Calculated properties

Ho4Rh7Ge6 (Im-3m)
functional: phonons alone in r2SCAN, at 300 K
electronic mean free path ℓ at T = 300 K calculated with r²SCAN: 5.0 nm

LaSc4Pd5 (P4/mmm)
functional: phonons alone in r2SCAN, at 300 K
electronic mean free path ℓ at T = 300 K calculated with r²SCAN: 7.2 nm

ThSbTe (P4/nmm)
functional: phonons alone in r2SCAN, at 300 K
electronic mean free path ℓ at T = 300 K calculated with r²SCAN: 7.5 nm

CaPt4Si2 (P42/mnm)
functional: phonons alone in r2SCAN, at 300 K
electronic mean free path ℓ at T = 300 K calculated with r²SCAN: 5.7 nm